Within r2SCAN+D4+SOC, the (11-20) surface of K2AgAuTe2 in P-6m2 (4.7 Å film) is found to have an IP of 4.10 eV.